## Ti2Mo3S10 (space group P3m1)
r2SCAN results
net spin moment: 0.00 μ_B/atom